Calculated properties

At the PBEsol level, AgCu$_{3}$O$_{2}$ [Cmce] shows an atomic volume of 13.8 Å³/atom.